Computed values

According to HSE06+rVV10 on r2SCAN+rVV10 geometries, single Ir atom on Se-deficient freestanding monolayer 1H-WSe2, one Se atom removed from the top surface (remark: the same calculation in r2SCAN+rVV10 missed its lab check) has an E_b at the lowest-energy site, relative to the free atom (positive = bound) of 5.80 eV, a relative energy of the permeation transition state (reference: isolated atom) of -2.20 eV, a ΔE_min (ref. adatom on pristine sheet) of -3.30 eV and a transition-state energy for passing through the sheet, relative to an adatom on the pristine sheet of 0.31 eV.
According to RPBE on r2SCAN+rVV10 geometries, individual Cu atom on a substrate-free, vacancy-free h-BN single layer (remark: the same calculation in r2SCAN+rVV10 missed its lab check) has an E_b at the lowest-energy site, relative to the free atom (positive = bound) of -0.12 eV and a relative energy of the permeation transition state (reference: isolated atom) of 6.42 eV.
At the rev-vdW-DF2 on r2SCAN+rVV10 geometries level, Fe adatom on freestanding h-BN monolayer with one missing hexagonal ring (six atoms) (remark: the same calculation in r2SCAN+rVV10 missed its lab check) shows an E_b at the lowest-energy site, relative to the free atom (positive = bound) of 4.99 eV and a ΔE_min (ref. adatom on pristine sheet) of -4.70 eV.
According to rev-vdW-DF2 on r2SCAN+rVV10 geometries, lone Ga atom on a substrate-free h-BN monolayer having a single vacancy at an N site (remark: the same calculation in r2SCAN+rVV10 missed its lab check) has an E_b at the lowest-energy site, relative to the free atom (positive = bound) of 1.97 eV, a relative energy of the permeation transition state (reference: isolated atom) of 1.53 eV, a ΔE_min (ref. adatom on pristine sheet) of -1.66 eV and a transition-state energy for passing through the sheet, relative to an adatom on the pristine sheet of 1.84 eV.
At the r2SCAN+rVV10 level, an Pd adatom on suspended graphene with a V_4 vacancy (a C atom plus its three nearest neighbours) (remark: this method missed its lab check) shows an E_b at the lowest-energy site, relative to the free atom (positive = bound) of 4.03 eV, an E_f at the lowest-energy site (μ_Pd = bulk Pd) of 0.41 eV and a ΔE_min (ref. adatom on pristine sheet) of -2.51 eV.
According to RPBE on r2SCAN+rVV10 geometries, single Hf atom on S-deficient freestanding monolayer 1H-MoS2, one S atom removed from the top surface (remark: the same calculation in r2SCAN+rVV10 missed its lab check) has an E_b at the lowest-energy site, relative to the free atom (positive = bound) of 5.73 eV, a relative energy of the permeation transition state (reference: isolated atom) of -0.95 eV, a ΔE_min (ref. adatom on pristine sheet) of -3.79 eV and a transition-state energy for passing through the sheet, relative to an adatom on the pristine sheet of 0.99 eV.
At the PBEsol on rescaled r2SCAN geometries level, the Ru-F complex (substitutional Ru and off-center substitutional F on two Al sites) in Al in Fm-3m (108-site supercell, 4.35 Å apart, on lattice sites 2.82 Å apart, sharing no host neighbours, F beside 3 Al) (remark: the same calculation in r2SCAN missed its lab check on indium's pairs in Cu and Ag; takes r2SCAN's k-mesh correction, which is too large for this functional; may include binding to the vacancy beside F; may not be converged with the k-mesh) shows a binding energy E_b (positive values indicate an attractive interaction) of 0.064 eV.
According to HSE06+rVV10 on r2SCAN+rVV10 geometries, free-standing defect-free H-phase MoS2 monolayer with one Ag adatom, at 2% biaxial tensile strain (remark: the same calculation in r2SCAN+rVV10 missed its lab check) has an E_b at the lowest-energy site, relative to the free atom (positive = bound) of 0.86 eV and a relative energy of the permeation transition state (reference: isolated atom) of 3.57 eV.
According to HSE06+rVV10 on r2SCAN+rVV10 geometries, one Mo atom on free-standing monolayer h-BN with a single B vacancy (remark: the same calculation in r2SCAN+rVV10 missed its lab check) has an E_b at the lowest-energy site, relative to the free atom (positive = bound) of 9.55 eV, a relative energy of the permeation transition state (reference: isolated atom) of -7.36 eV, a ΔE_min (ref. adatom on pristine sheet) of -9.32 eV and a transition-state energy for passing through the sheet, relative to an adatom on the pristine sheet of -7.13 eV.
According to RPBE on r2SCAN+rVV10 geometries, one Zn adatom on free-standing graphene with a H-saturated four-atom hole (one C and its three neighbours removed), one H per each of 6 edge atoms (remark: the same calculation in r2SCAN+rVV10 missed its lab check) has an E_b at the lowest-energy site, relative to the free atom (positive = bound) of -0.11 eV, a relative energy of the permeation transition state (reference: isolated atom) of 1.77 eV, a ΔE_min (ref. adatom on pristine sheet) of 0.01 eV and a transition-state energy for passing through the sheet, relative to an adatom on the pristine sheet of 1.67 eV.
At the HSE06+rVV10 on r2SCAN+rVV10 geometries level, one Al atom on free-standing monolayer 1H-MoS2 with a vacancy of one Mo and three of its S neighbours (cut from the upper face) (remark: the same calculation in r2SCAN+rVV10 missed its lab check) shows an E_b at the lowest-energy site, relative to the free atom (positive = bound) of 4.82 eV and a ΔE_min (ref. adatom on pristine sheet) of -3.14 eV.
According to rev-vdW-DF2 on r2SCAN+rVV10 geometries, one Co atom on a free-standing octahedral (1T) PtSe2 monolayer missing one Se atom from the upper face and a nearest Se atom from the lower face (remark: the same calculation in r2SCAN+rVV10 missed its lab check) has an E_b at the lowest-energy site, relative to the free atom (positive = bound) of 4.19 eV, a relative energy of the permeation transition state (reference: isolated atom) of -3.40 eV, a ΔE_min (ref. adatom on pristine sheet) of -1.88 eV and a transition-state energy for passing through the sheet, relative to an adatom on the pristine sheet of -1.08 eV.
According to RPBE on r2SCAN+rVV10 geometries, one Pd atom on free-standing monolayer h-BN with a 21.8° tilt boundary of pentagons and heptagons, with N-N bonds (remark: the same calculation in r2SCAN+rVV10 missed its lab check) has an E_b at the lowest-energy site, relative to the free atom (positive = bound) of 0.57 eV, a relative energy of the permeation transition state (reference: isolated atom) of 2.18 eV, a ΔE_min (ref. adatom on pristine sheet) of -0.09 eV and a transition-state energy for passing through the sheet, relative to an adatom on the pristine sheet of 2.66 eV.
At the r2SCAN+rVV10 on rev-vdW-DF2 geometries level, one Cu atom on free-standing monolayer 1H-NbS2 with one S vacancy in the upper face (remark: this method missed its lab check; noisy, as this method makes the sheet falsely magnetic) shows an E_b at the lowest-energy site, relative to the free atom (positive = bound) of 3.28 eV, a relative energy of the permeation transition state (reference: isolated atom) of -1.04 eV, a ΔE_min (ref. adatom on pristine sheet) of 0.17 eV and a transition-state energy for passing through the sheet, relative to an adatom on the pristine sheet of 2.41 eV.
At the RPBE on r2SCAN+rVV10 geometries level, one Li atom on free-standing graphene with a four-atom hole (one C and its three neighbours) (remark: the same calculation in r2SCAN+rVV10 missed its lab check) shows an E_b at the lowest-energy site, relative to the free atom (positive = bound) of 2.46 eV, a relative energy of the permeation transition state (reference: isolated atom) of -2.33 eV, a ΔE_min (ref. adatom on pristine sheet) of -1.43 eV and a transition-state energy for passing through the sheet, relative to an adatom on the pristine sheet of -1.30 eV.
At the PBEsol on rescaled r2SCAN geometries level, the Zn_Cu-N_i pair in Cu in Fm-3m (108-site supercell, 1.99 Å apart, sharing 4 host neighbours, N beside 5 Cu) (remark: not checked against measurements) shows a binding energy E_b (positive values indicate an attractive interaction) of -0.113 eV.
According to rev-vdW-DF2 on r2SCAN+rVV10 geometries, one Pt atom on free-standing graphene with a six-atom hole (one ring) whose 6 rim atoms are replaced by N (remark: the same calculation in r2SCAN+rVV10 missed its lab check) has an E_b at the lowest-energy site, relative to the free atom (positive = bound) of 4.13 eV and a ΔE_min (ref. adatom on pristine sheet) of -2.28 eV.
According to HSE06+rVV10 on r2SCAN+rVV10 geometries, single Mn atom on freestanding h-BN monolayer with a 21.8° tilt grain boundary of pentagon-heptagon (5-7) pairs containing B-B bonds (remark: the same calculation in r2SCAN+rVV10 missed its lab check) has an E_b at the lowest-energy site, relative to the free atom (positive = bound) of 0.14 eV, a relative energy of the permeation transition state (reference: isolated atom) of 2.96 eV, a ΔE_min (ref. adatom on pristine sheet) of 0.04 eV and a transition-state energy for passing through the sheet, relative to an adatom on the pristine sheet of 3.14 eV.
At the RPBE on r2SCAN+rVV10 geometries level, one Pb atom on free-standing monolayer 1H-WS2 with a vacancy of one W and three of its S neighbours (cut from the upper face) (remark: the same calculation in r2SCAN+rVV10 missed its lab check) shows an E_b at the lowest-energy site, relative to the free atom (positive = bound) of 2.44 eV, a relative energy of the permeation transition state (reference: isolated atom) of -0.55 eV, a ΔE_min (ref. adatom on pristine sheet) of -2.01 eV and a transition-state energy for passing through the sheet, relative to an adatom on the pristine sheet of -0.12 eV.
According to rev-vdW-DF2 on r2SCAN+rVV10 geometries, one Rh atom on free-standing monolayer 1H-MoSe2 with one Se vacancy in the upper face (remark: the same calculation in r2SCAN+rVV10 missed its lab check) has an E_b at the lowest-energy site, relative to the free atom (positive = bound) of 5.06 eV, a relative energy of the permeation transition state (reference: isolated atom) of -1.92 eV, a ΔE_min (ref. adatom on pristine sheet) of -2.06 eV and a transition-state energy for passing through the sheet, relative to an adatom on the pristine sheet of 1.08 eV.
At the r2SCAN+rVV10 level, Nb adatom on freestanding h-BN monolayer with one missing hexagonal ring (six atoms) (remark: this method missed its lab check) shows an E_b at the lowest-energy site, relative to the free atom (positive = bound) of 7.24 eV, an E_f at the lowest-energy site (μ_Nb = bulk Nb) of -0.48 eV and a ΔE_min (ref. adatom on pristine sheet) of -6.32 eV.
According to RPBE on r2SCAN+rVV10 geometries, single Ta atom on unsupported 1H-phase MoS2 monolayer with a Mo vacancy and three of the S atoms bonded to it also missing, cut from the upper face (remark: the same calculation in r2SCAN+rVV10 missed its lab check) has an E_b at the lowest-energy site, relative to the free atom (positive = bound) of 9.02 eV and a ΔE_min (ref. adatom on pristine sheet) of -6.71 eV.
According to RPBE on r2SCAN+rVV10 geometries, isolated In atom on free-standing monolayer 1H-MoS2 with one Nb-for-Mo substitution (remark: the same calculation in r2SCAN+rVV10 missed its lab check) has an E_b at the lowest-energy site, relative to the free atom (positive = bound) of 2.62 eV, a relative energy of the permeation transition state (reference: isolated atom) of 5.79 eV, a ΔE_min (ref. adatom on pristine sheet) of -1.95 eV and a transition-state energy for passing through the sheet, relative to an adatom on the pristine sheet of 6.46 eV.
According to rev-vdW-DF2 on r2SCAN+rVV10 geometries, a single Na atom on freestanding graphene containing a 21.8° tilt grain boundary composed of 5-7 rings (remark: the same calculation in r2SCAN+rVV10 missed its lab check) has an E_b at the lowest-energy site, relative to the free atom (positive = bound) of 1.16 eV, a relative energy of the permeation transition state (reference: isolated atom) of 8.48 eV, a ΔE_min (ref. adatom on pristine sheet) of -0.46 eV and a transition-state energy for passing through the sheet, relative to an adatom on the pristine sheet of 9.19 eV.
At the r2SCAN+rVV10 on rev-vdW-DF2 geometries level, single K atom on S-deficient freestanding monolayer 1H-TaS2, one S atom removed from the top surface (remark: this method missed its lab check; noisy, as this method makes the sheet falsely magnetic; a site away from the opening is lower) shows an E_b at the lowest-energy site, relative to the free atom (positive = bound) of 3.33 eV and a ΔE_min (ref. adatom on pristine sheet) of 0.18 eV.
According to r2SCAN+rVV10 on rev-vdW-DF2 geometries, one Ga atom on free-standing pristine monolayer 1H-NbS2 (remark: this method missed its lab check; noisy, as this method makes the sheet falsely magnetic) has an E_b at the lowest-energy site, relative to the free atom (positive = bound) of 3.22 eV and a relative energy of the permeation transition state (reference: isolated atom) of 1.10 eV.
At the HSE06+rVV10 on r2SCAN+rVV10 geometries level, one Sn atom on free-standing monolayer 1T-ZrS2 with one S vacancy in the upper face (remark: the same calculation in r2SCAN+rVV10 missed its lab check) shows an E_b at the lowest-energy site, relative to the free atom (positive = bound) of 3.09 eV, a relative energy of the permeation transition state (reference: isolated atom) of 0.19 eV, a ΔE_min (ref. adatom on pristine sheet) of -0.76 eV and a transition-state energy for passing through the sheet, relative to an adatom on the pristine sheet of 2.52 eV.
At the RPBE on r2SCAN+rVV10 geometries level, one V atom on a free-standing octahedral (1T) HfSe2 monolayer missing one Se atom from the upper face and a nearest Se atom from the lower face (remark: the same calculation in r2SCAN+rVV10 missed its lab check; the empty opening is metastable) shows an E_b at the lowest-energy site, relative to the free atom (positive = bound) of 3.37 eV and a ΔE_min (ref. adatom on pristine sheet) of -0.37 eV.
According to RPBE on r2SCAN+rVV10 geometries, one Sn atom on free-standing monolayer 1H-MoSe2 with one Mo vacancy (remark: the same calculation in r2SCAN+rVV10 missed its lab check) has an E_b at the lowest-energy site, relative to the free atom (positive = bound) of 3.94 eV, a relative energy of the permeation transition state (reference: isolated atom) of -2.23 eV, a ΔE_min (ref. adatom on pristine sheet) of -3.36 eV and a transition-state energy for passing through the sheet, relative to an adatom on the pristine sheet of -1.64 eV.
At the RPBE on r2SCAN+rVV10 geometries level, Ru adatom on free-standing graphene with a F-passivated six-atom pore (one ring missing), one F on each of the 6 rim atoms (remark: the same calculation in r2SCAN+rVV10 missed its lab check; a lower state that displaces an atom of the sheet isn't counted; a site away from the opening is lower) shows an E_b at the lowest-energy site, relative to the free atom (positive = bound) of 1.02 eV and a ΔE_min (ref. adatom on pristine sheet) of -0.10 eV.
According to r2SCAN+rVV10, W single atom on pristine 1H-phase MoSe2 monolayer, free-standing (remark: this method missed its lab check; a lower state that displaces an atom of the sheet isn't counted) has an E_b at the lowest-energy site, relative to the free atom (positive = bound) of 3.00 eV and an E_f at the lowest-energy site (μ_W = bulk W) of 5.36 eV.
According to HSE06+rVV10 on r2SCAN+rVV10 geometries, one Pt atom on a free-standing 1H-WSe2 sheet with an O impurity on one Se site of the upper surface (remark: the same calculation in r2SCAN+rVV10 missed its lab check) has an E_b at the lowest-energy site, relative to the free atom (positive = bound) of 2.57 eV, a relative energy of the permeation transition state (reference: isolated atom) of -0.18 eV, a ΔE_min (ref. adatom on pristine sheet) of 0.01 eV and a transition-state energy for passing through the sheet, relative to an adatom on the pristine sheet of 2.40 eV.